DFT results

Within ωB97M-V//r2SCAN+rVV10, the reaction Zn(CH3COO)* + CH3COOH(g) → Zn(CH3COO)2* + H* (on O) at a top Zn atom (originally bonded to 3 O) on clean w-ZnO(10-10) (surface area of 1.34 nm² per cell) (remark: not checked against measurements; a state may be metastable) is found to have a ΔE_uptake of the ligand of -1.77 eV. Within HSE06-D3(BJ)//r2SCAN+rVV10, the reaction AlBr* + F* + SiBr4(g) → AlBr2* + SiFBr3(g) at a top Al atom (originally bonded to 5 F) on amorphous AlF3 (1.39 nm² cell) (remark: not checked against measurements; one site of one small amorphous model) is found to have a ΔE_uptake of the ligand of -0.09 eV. The reaction Hf* + F* + Zn(C2H5)2(g) → Hf(C2H5)* + ZnF(C2H5)(g) at a top Hf atom (originally bonded to 5 F and 1 O) on amorphous HfO2 with 6.7 F per nm² (1.19 nm² cell) was studied in HSE06-D3(BJ)//r2SCAN+rVV10 (remark: not checked against measurements; one patch of a glass that a learned potential made; the surface is metastable, as it has a lower form), where its ΔE_uptake of the ligand equals 0.99 eV. Within r2SCAN+rVV10, the reaction Ga(OiPr)2* + F* + iPrOH(g) → Ga(OiPr)3* + HF(g) at a top Ga atom (originally bonded to 3 F and 2 O) on fluorinated β-Ga2O3(010), with 11.6 F per nm² (1.37 nm² cell) (remark: not checked against measurements; a state may be metastable; the surface is metastable, as it has a lower form) is found to have a ΔE_uptake of the ligand of 0.52 eV.